According to DFT-r2SCAN, Ca3GaO [Pm-3m] (-1.6% biaxial strain in the (001) plane) (remark: doubtful: the k-mesh, or the interpolation on it, may be too coarse) has a ρ_calc of 3.202 g/cm^3, a mean nearest-neighbour (NN) spacing of 2.558 Å, a maximum first-shell bond length around gallium of 3.372 Å and a strain perpendicular to the (001) plane of 1.388 %.
According to PET-OMAD-S+D3(BJ) (machine-learned potential), Mg2CdZnTe4 [I-42m] has a lowest zone-centre optic mode frequency (negative when imaginary) of 38.52 cm^-1, a Tr(κL)/3 at 300 K of 4.359 W/m·K, a κL perpendicular to c at 300 K of 4.635 W/m·K, a c-axis lattice thermal conductivity at 300 K of 3.806 W/m·K and an isotropic average of the lattice thermal conductivity tensor at 300 K in the absence of isotopic disorder of 4.437 W/m·K.
According to DFT-r2SCAN, monoclinic Ti4MoWC4 [Pm] has a unit-cell edge length a of 5.261 Å, a unit-cell parameter b of 3.038 Å, a length of lattice vector c of 7.476 Å, a ρ_calc of 7.426 g/cm^3, a mean nearest-neighbour (NN) spacing of 2.110 Å and a conventional unit-cell parameter β of 103.6 °.
At the DFT-r2SCAN level, monoclinic Ba2BiTaO6 shows an orientationally averaged electronic relative permittivity εr,∞ of 5.138 and a polarization-averaged long-wavelength refractive index of 2.267.
At the r2SCAN+D3(BJ) level, triclinic C5H3ClN2O2 [P1] shows a lowest zone-centre optic mode frequency (negative when imaginary) of 58.96 cm^-1.
According to DFT-r2SCAN, orthorhombic SrAuGa2Sn [Imm2] has a volume per atom of 23.1 Å^3/atom.
According to DFT-PBEsol, tetragonal Ti2VSi2 [P4/mbm] (+0.5% uniaxial strain parallel to [110]) (remark: without LO-TO splitting) has a highest Γ-point phonon frequency of 484 cm^-1.
At the DFT-r2SCAN level, Cd4SnSe5 [I4/mmm] shows a lowest zone-centre optic mode frequency (negative when imaginary) of 34.33 cm^-1.